Simulation summary

Q: What does r²SCAN+rVV10 with HSE06 band edges give for cubic strontium selenide (100) contacted by rock-salt neodymium monotelluride (100), fit 2 (remark: this method failed a lab check: a barrier's change between two metals on one substrate; 4f levels left out)?
A: The electron injection barrier is 0.671 eV and the hole injection barrier is 2.27 eV.

Task: estimate the r²SCAN with HSE06 band edges result for IrSi on SiGe(110).
Answer: electron injection barrier 0.784 eV and hole injection barrier 0.250 eV

Q: What does r²SCAN+rVV10 with HSE06 band edges give for tetragonal magnesium silicon arsenide (100) contacted by hexagonal titanium(10-11) (remark: this method failed a lab check: a barrier's change between two metals on one substrate)?
A: The electron injection barrier is 0.360 eV and the hole injection barrier is 1.40 eV.

Task: estimate the r²SCAN with HSE06 band edges result for Mg on ZnS(110) (remark: this method failed a lab check: a barrier's change between two contacts on one III–V crystal; this method failed a lab check: a barrier's change between two nitrides or other such compounds on Si or Ge).
Answer: electron injection barrier 1.18 eV and hole injection barrier 2.18 eV
In the lab, Mg on ZnS shows a Schottky barrier for electrons of 0.82 eV (300 K, n-type; average where reported values spread).

Q: What does r²SCAN+rVV10 with HSE06 band edges give for platinum(001) on Sr-terminated strontium zirconate (010)?
A: The electron injection barrier is 2.40 eV.

Task: estimate the r²SCAN+rVV10 with HSE06 band edges result for cubic strontium oxide (100) contacted by cubic ruthenium aluminide (100) (remark: this method failed a lab check: a barrier's change between two metals on one substrate).
Answer: electron injection barrier 1.67 eV and hole injection barrier 3.11 eV

Task: estimate the r²SCAN+rVV10 with HSE06 band edges result for hexagonal aluminum nitride (10-10) contacted by hexagonal vanadium aluminum carbide (10-10) (remark: this method failed a lab check: a barrier's change between two metals on one substrate).
Answer: electron injection barrier 2.71 eV and hole injection barrier 2.93 eV

Q: What does r²SCAN+rVV10 with HSE06 band edges give for trirutile magnesium antimonate (100) contacted by bcc sodium(100) (remark: this method failed a lab check: a barrier's change between two metals on one substrate)?
A: The electron injection barrier is -0.247 eV and the hole injection barrier is 3.52 eV.

Q: What does r²SCAN with HSE06 band edges give for lutetium/indium phosphide (001) (remark: this method failed a lab check: a barrier's change between two contacts on one III–V crystal; this method failed a lab check: a barrier's change between two nitrides or other such compounds on Si or Ge)?
A: The electron injection barrier is 0.186 eV and the hole injection barrier is 1.15 eV.

Task: estimate the r²SCAN+rVV10 with HSE06 band edges result for cubic silicon(110) contacted by fcc platinum(110), fit 4 (remark: this method failed a lab check: a barrier's change between two metals on one substrate).
Answer: electron injection barrier 0.556 eV and hole injection barrier 0.560 eV
As measured, Pt on Si has a Schottky barrier for electrons of 0.9 eV (n-type) and a Schottky barrier for holes of 0.25 eV (300 K, p-type).

Task: estimate the r²SCAN+rVV10 with HSE06 band edges result for hexagonal gallium nitride (10-10) contacted by tetragonal dinickel boride (101) (remark: this method failed a lab check: a barrier's change between two metals on one substrate).
Answer: electron injection barrier 1.33 eV and hole injection barrier 1.87 eV

Q: What does r²SCAN+rVV10 with HSE06 band edges give for rhombohedral indium fluoride (01-12) contacted by tetragonal Mo5Ge3(101) (remark: this method failed a lab check: a barrier's change between two metals on one substrate)?
A: The electron injection barrier is 0.781 eV and the hole injection barrier is 5.66 eV.

Q: What does r²SCAN+rVV10 with HSE06 band edges give for cubic cadmium fluoride (111) contacted by B2 TbMg(100), fit 3 (remark: this method failed a lab check: a barrier's change between two metals on one substrate; 4f levels left out)?
A: The electron injection barrier is 0.0124 eV and the hole injection barrier is 5.21 eV.

Q: What does r²SCAN+rVV10 with HSE06 band edges give for cubic zinc sulfide (100) contacted by rhombohedral molybdenum diboride (10-14) (remark: this method failed a lab check: a barrier's change between two metals on one substrate)?
A: The electron injection barrier is 1.88 eV and the hole injection barrier is 1.53 eV.

Task: estimate the r²SCAN+rVV10 with HSE06 band edges result for hexagonal aluminum nitride (10-10) contacted by hcp thallium(0001), fit 3 (remark: this method failed a lab check: a barrier's change between two metals on one substrate).
Answer: electron injection barrier 2.93 eV and hole injection barrier 2.71 eV

Q: What does r²SCAN+rVV10 with HSE06 band edges give for monoclinic NdCuS2(001) contacted by rhombohedral antimony(0001) (remark: this method failed a lab check: a barrier's change between two metals on one substrate; 4f levels left out)?
A: The electron injection barrier is 0.585 eV and the hole injection barrier is 1.49 eV.

Task: estimate the r²SCAN+rVV10 with HSE06 band edges result for antifluorite lithium oxide (111) contacted by hexagonal YCu5(0001) (remark: this method failed a lab check: a barrier's change between two metals on one substrate).
Answer: electron injection barrier 3.34 eV and hole injection barrier 3.33 eV

Task: estimate the r²SCAN+rVV10 with HSE06 band edges result for tetragonal zirconia(001) contacted by hexagonal niobium diselenide (0001) (remark: this method failed a lab check: a barrier's change between two metals on one substrate).
Answer: electron injection barrier 2.72 eV and hole injection barrier 2.97 eV

Task: estimate the r²SCAN+rVV10 with HSE06 band edges result for orthorhombic strontium stannate (010) contacted by cubic lutetium monosulfide (100) (remark: this method failed a lab check: a barrier's change between two metals on one substrate).
Answer: electron injection barrier -0.237 eV and hole injection barrier 3.81 eV

Task: estimate the r²SCAN with HSE06 band edges result for tungsten/gallium phosphide (001) (remark: this method failed a lab check: a barrier's change between two contacts on one III–V crystal; this method failed a lab check: a barrier's change between two nitrides or other such compounds on Si or Ge).
Answer: electron injection barrier 1.04 eV and hole injection barrier 1.19 eV

Task: estimate the r²SCAN+rVV10 with HSE06 band edges result for ML WSSe (Se side down)/platinum ditelluride (remark: this method failed a lab check: a barrier's change between two contacts, against spectra).
Answer: electron injection barrier 1.05 eV and hole injection barrier 0.883 eV

Q: What does r²SCAN+rVV10 with HSE06 band edges give for zircon-type hafnium silicate (100) contacted by tetragonal tin(101) (remark: this method failed a lab check: a barrier's change between two metals on one substrate)?
A: The electron injection barrier is 2.55 eV and the hole injection barrier is 4.74 eV.

Q: What does r²SCAN+rVV10 with HSE06 band edges give for cubic calcium oxide (100) contacted by hexagonal Pm(0001) (remark: this method failed a lab check: a barrier's change between two metals on one substrate; 4f levels left out)?
A: The electron injection barrier is 0.988 eV and the hole injection barrier is 4.32 eV.

Q: What does r²SCAN+rVV10 with HSE06 band edges give for I4/mmm La2BiO2(103) on Fm-3m Rb2Te(110) (remark: this method failed a lab check: a barrier's change between two metals on one substrate)?
A: The electron injection barrier is 0.704 eV and the hole injection barrier is 1.82 eV.

Q: What does r²SCAN+rVV10 with HSE06 band edges give for tetragonal Sr2ZnN2(110) contacted by fluorite-type praseodymium dihydride (111) (remark: this method failed a lab check: a barrier's change between two metals on one substrate; 4f levels left out)?
A: The electron injection barrier is 0.00525 eV and the hole injection barrier is 1.62 eV.

Task: estimate the r²SCAN+rVV10 with HSE06 band edges result for molybdenum(110) on Ca-terminated calcium zirconate (010).
Answer: electron injection barrier 1.34 eV

Task: estimate the r²SCAN+rVV10 with HSE06 band edges result for cubic carbon(110) contacted by orthorhombic chrome carbide (001), fit 2 (remark: this method failed a lab check: a barrier's change between two metals on one substrate).
Answer: electron injection barrier 4.29 eV and hole injection barrier 1.01 eV

Q: What does r²SCAN with HSE06 band edges give for Gd3Si5/InGaP2(110) (remark: this method failed a lab check: a barrier's change between two contacts on one III–V crystal; this method failed a lab check: a barrier's change between two nitrides or other such compounds on Si or Ge; 4f levels left out)?
A: The electron injection barrier is 0.626 eV and the hole injection barrier is 1.11 eV.

Q: What does r²SCAN+rVV10 with HSE06 band edges give for P-6m2 ZrTe(10-10) on Fm-3m NaBr(100) (remark: this method failed a lab check: a barrier's change between two metals on one substrate)?
A: The electron injection barrier is 2.97 eV and the hole injection barrier is 2.37 eV.

Task: estimate the r²SCAN+rVV10 with HSE06 band edges result for half-Heusler ZrCoBi(100) contacted by fcc platinum(100) (remark: this method failed a lab check: a barrier's change between two metals on one substrate).
Answer: electron injection barrier 0.488 eV and hole injection barrier 0.808 eV

Q: What does r²SCAN with HSE06 band edges give for NiAs on BeTe(110) (remark: this method failed a lab check: a barrier's change between two contacts on one III–V crystal; this method failed a lab check: a barrier's change between two nitrides or other such compounds on Si or Ge)?
A: The electron injection barrier is 1.58 eV and the hole injection barrier is 0.824 eV.

Task: estimate the r²SCAN+rVV10 with HSE06 band edges result for hexagonal molybdenum ditelluride (0001) contacted by fcc gold(111) (remark: this method failed a lab check: a barrier's change between two metals on one substrate).
Answer: electron injection barrier 0.447 eV and hole injection barrier 0.761 eV